{"compound": "heavily doped Ge (Fd-3m) with O substituting for 1.56% of the host atoms (6.8×10²⁰ cm⁻³)", "system": "periodic array of neutral dopants, at the undoped r2SCAN lattice, site symmetry mm2", "method": "r2SCAN meta-GGA", "remark": "not checked against measurements; another form is close in energy, and other methods may prefer it", "mean nearest-neighbor distance of O [Å]": 2.401, "shortest nearest-neighbor distance of O [Å]": 1.857, "longest nearest-neighbor distance of O [Å]": 2.946, "displacement of O from the lattice site [Å]": 0.96, "mean nearest-neighbor distance of the replaced atom in the undoped host [Å]": 2.458, "calculated change in the band gap from the dopants' lattice strain alone [eV]": 0.027}
{"compound": "alpha-quartz SiO2", "space_group": "#154", "system": "Al–F defect pair (Al_Si–F_i), net spin 1 μB at charge -1 and 0 μB at charge -2", "method": "HSE06 hybrid DFT", "remark": "it has rearranged away from the named sites; the pair isn't bound at some charges; such barriers missed their lab check, and real ones can be far lower", "classical capture barrier from the configuration-coordinate curves (electron capture at charge -1) [eV]": 0.45, "Marcus capture barrier (electron capture at charge -1) [eV]": 0.82}
{"compound": "initially clean Al(100) after adsorption of 18.9 N atoms per nm²", "system": "reaction 1/2 N2(g) → N(surface), 1.27 nm² cell", "method": "rev-vdW-DF2//r2SCAN+rVV10", "remark": "r2SCAN+rVV10 missed its lab check; a rebuilt layer, which a real surface needn't reach", "mean reaction energy (from zero up to this coverage) [eV]": -2.31, "mean reaction energy (from 12.6 per nm² up to this coverage) [eV]": -2.55}
{"compound": "(0001) surface of fluorinated α-Al2O3, 10.2 F atoms/nm²", "system": "reaction Al* + 3 F* + 3 CF3COOH(g) → Al vacancy + Al(CF3COO)3(g) + 3 HF(g) at a top Al atom (originally bonded to 3 F and 3 O), in a rebuilt form of the surface, 1.37 nm² cell", "method": "RPBE//r2SCAN+rVV10", "remark": "r2SCAN+rVV10 missed its lab check on which materials etch; the surface has many rebuilt forms, and lower ones may exist", "overall reaction energy per atom removed [eV]": 3.25}
{"compound": "HfO2 (Pca2₁) doped with Sn at 6.25% of the cation sublattice", "system": "(111) film at 0% biaxial strain, one quasi-random Hf30Sn2O64 cell, uniform polarization reversal with the polar and spacer layers swapping roles", "method": "DFT (PBEsol)", "remark": "the same calculation in r2SCAN+rVV10 missed its lab check; real films switch at far lower fields", "intrinsic coercive field from the path's steepest slope (forward) [MV/cm]": 13.5, "intrinsic coercive field from the path's steepest slope (backward) [MV/cm]": 13.5}
{"compound": "BN", "space_group": "#194", "system": "layered hexagonal structure, in tension along [2-1-10], other stresses relaxed", "method": "optB88-vdW", "true tensile stress (at 1% tensile strain) [GPa]": 8.12, "true tensile stress (at 2.5% tensile strain) [GPa]": 19.5, "true tensile stress (at 5% tensile strain) [GPa]": 37.0, "true tensile stress (at 7.5% tensile strain) [GPa]": 52.0, "true tensile stress (at 10% tensile strain) [GPa]": 64.6, "true tensile stress (at 12.5% tensile strain) [GPa]": 75.4}
{"compound": "the gas-phase dissociative ionization e⁻ + AcOnBu → CH3CH2CH2CHOC(O)CH3⁺ + H + 2 e⁻", "system": "parent molecule: butyl acetate", "method": "CCSD(T)//ωB97X-D3(BJ)", "thermochemical threshold energy at 0 K [eV]": 10.66}
{"compound": "polar Pca2₁ ZrO2 with anion-site N at 3.12% and charge-compensating O vacancies at 1.56% of the O sites", "system": "(001) film at -2% biaxial strain, Zr32O61N2 cell, uniform polarization reversal with oxygen crossing the cation planes, through Pbcm", "method": "r2SCAN+rVV10", "mean travel of the anions relative to the cations [Å]": 0.701, "effective charge of an anion over its travel [e]": -1.95}